We ran optB88-vdW on NiCuAl2 (Imm2) and found that its DOS within ~0.2 eV of EF is 0.376 states/eV per atom and its avg. Fermi velocity vF is 6.819 10⁵ m/s.